cubic HfO$_{3}$Sr (space group Pm$\bar{3}$m), at 8 GPa / WC (remark: doubtful) / hole eff. mass (directional harmonic avg.): 1.253 m_e
O$_{2}$PbSn (space group Pma2), +2% biaxial strain in the (001) plane / rev-vdW-DF2 / hole eff. mass (directional harmonic avg.): 1.264 m_e / E$_{strain}$: 3.628 meV atom⁻¹ / mean biaxial stress (tension positive): 1.714 GPa